C on O's site next to Mg on Zr's site in monoclinic ZrO2 in P21/c (charge -2, on the O site with 3 Zr at 2.05 to 2.16 Å, atom: C with 1 O at 1.54 Å and 3 Zr at 2.17 to 2.34 Å, part of the defect) was studied in r²SCAN ΔSCF (remark: such values missed their lab check), where its initial-state term of ΔE$_{B}$(C 1s) (reference: interstitial C, defect charge +4) equals -8.49 eV. Within PBEsol ΔSCF on HSE06 geometries, a C atom (bonded to 1 H at 1.09 Å and 3 Si at 1.85 to 1.88 Å; bonded to the added H; 2.2 Å into the 4H-SiC from the interface) at a Si vacancy with added 2 H (charge -1; spin moment 1 μB; 2.1 Å into the 4H-SiC from the interface) in a stack of 4H-SiC(11$\bar{2}$0)/SiO$_{2}$ interface structure (remark: atoms' shifts narrowly missed their lab check; one small model of the interface) is found to have an initial-state part of ΔE$_{B}$(C 1s) w.r.t. the mean E$_{B}$ of interior sites in 4H-SiC with the defect absent of -0.83 eV and a screening contribution to the C 1s binding-energy shift, referenced to the average peak position inside the 4H-SiC without the defect of 0.31 eV. Ga on Si's site next to Ga on Si's site in 4H-SiC in P63mc (4H polytype, charge 0, on the Si site with 4 C at 1.89 to 1.90 Å, atom: C with 3 Si at 1.85 to 1.86 Å and 1 Ga at 1.98 Å, 2.0 Å from the defect) was studied in r²SCAN ΔSCF (remark: such values missed their lab check; the ground state's spin is unsure), where its C 1s initial-state CLS vs. the equivalent site in defect-free bulk equals -0.32 eV. C on Al's site next to Ca on Al's site in alpha-Al2O3 in R-3c (charge -2, atom: C with 2 O at 1.32 to 1.40 Å, 1 Al at 2.25 Å and 1 Ca at 2.79 Å, part of the defect) was studied in r²SCAN ΔSCF (remark: such values missed their lab check), where its initial-state component of the C 1s XPS chemical shift, referenced to carbon substituting for aluminum in the +1 charge state equals -4.76 eV. Within r²SCAN ΔSCF on r²SCAN+rVV10 geometries, a C atom (bonded to 2 O and C) of intact adsorbed acetic acid on F/AlN(0001) at θ = 0.75 F per surface Al (surface coverage 1.00 nm⁻²) (remark: not checked against measurements; the slab has an unscreened polarization field; a bond of the surface opens) is found to have an initial-state C 1s binding energy shift with respect to C bound to 2 O and another C in gaseous AcOH of 3.49 eV. A C atom (bonded to H and 2 C) of intact adsorbed Ir(acac)3 on bare Ir(111) slab (surface coverage 0.63 nm⁻²) was studied in r²SCAN ΔSCF on r²SCAN+rVV10 geometries (remark: not checked against measurements), where its initial-state part of the C 1s shift (relative to C bonded to H and 2 C in gaseous Ir(acac)3, after adding the adsorbate-free surface's work function) equals 2.02 eV. Within r²SCAN ΔSCF on r²SCAN+rVV10 geometries, a C atom (bonded to H, 2 C and Pt) of intact adsorbed Pt(MeCp)Me3 on p(2×2) asymmetric-dimer reconstruction of clean Ge(100) (surface coverage 0.78 nm⁻²) (remark: not checked against measurements; partly dissociated, with a bond stretched by over 18%; at best metastable, as a reacted form is lower) is found to have an initial-state part of the C 1s shift (relative to C bonded to H, 2 C and Pt in gaseous Pt(MeCp)Me3, 1.42, 1.43 and 2.33 Å from its heavy neighbours) of 0.75 eV. Within r²SCAN ΔSCF on r²SCAN+rVV10 geometries, a C atom (in C5H5; bonded to H and 2 C, and to Si of the surface; one of 2 alike) of the adsorbed product of the step MgCp2 → Mg(C5H5)* + C5H5* on p(2×2) asymmetric-dimer reconstruction of clean Si(100) (surface coverage 0.85 nm⁻²) (remark: not checked against measurements; the product may have lower forms) is found to have an initial-state effect on the C 1s BE shift relative to the C atom bonded to H, 2 C and Mg in MgCp2 vapor of 2.13 eV. Within r²SCAN ΔSCF on r²SCAN+rVV10 geometries, a C atom (in C5H8N2; bonded to 2 N, and to O of the surface) of reacted 1,3-dimethylimidazol-2-ylidene (turned into C5H8N2O (with O from the slab, with no bond to the surface)) on bare Cu2O(111) (coverage 0.81 per nm²) (remark: not checked against measurements; another termination may be more stable; the surface is metastable, as it has a lower form; includes a rearrangement of the slab; other products may be lower) is found to have an initial-state part of the C 1s shift (relative to C bonded to 2 N in gaseous IMe) of 4.92 eV. A C atom (bonded to H and 2 O) of intact adsorbed HCOOH on clean (110) surface of In$_{0.5}$Ga$_{0.5}$As (surface coverage 0.69 nm⁻²) was studied in r²SCAN ΔSCF on r²SCAN+rVV10 geometries (remark: not checked against measurements; the alloy is an ordered stand-in), where its ΔBE_i(C 1s) vs. gas-phase HCOOH, C bonded to H and 2 O equals 1.47 eV. Within r²SCAN ΔSCF on r²SCAN+rVV10 geometries, a C atom (in C2H6In; bonded to 3 H and In; one of 2 alike) of the adsorbed product of the step O-H* + InMe3 → O-InMe2* + CH4 on TiN(111), with a full layer of O in the places of the next N, and H on one O in three (coverage 1.08 per nm²) (remark: not checked against measurements; an idealized termination; the product may have lower forms) is found to have an initial-state part of the C 1s shift (relative to C bonded to 3 H and In in gaseous InMe3, after adding the adsorbate-free surface's work function) of 0.04 eV. Within r²SCAN ΔSCF on r²SCAN+rVV10 geometries, a C atom (bonded to H and 2 C, and to La of the surface) of intact adsorbed acetylacetone (enol) on pristine (0001) facet of hexagonal-phase La$_{2}$O$_{3}$ (surface coverage 0.83 nm⁻²) (remark: not checked against measurements; at best metastable, as a reacted form is lower) is found to have an initial-state part of the C 1s shift (relative to C bonded to H and 2 C in gaseous Hacac) of -0.49 eV. Within r²SCAN ΔSCF on r²SCAN+rVV10 geometries, a C atom (in C6H16NSi; bonded to H, N and 2 C; one of 2 alike) of reacted SiH3(NiPr2) (split into C6H16NSi (on Cu) and H (on Cu)) on bare Cu(100) slab (surface coverage 0.99 nm⁻²) (remark: not checked against measurements; other products may be lower) is found to have an initial-state part of the C 1s shift (relative to C bonded to H, N and 2 C in gaseous SiH3(NiPr2), after adding the adsorbate-free surface's work function) of 0.59 eV.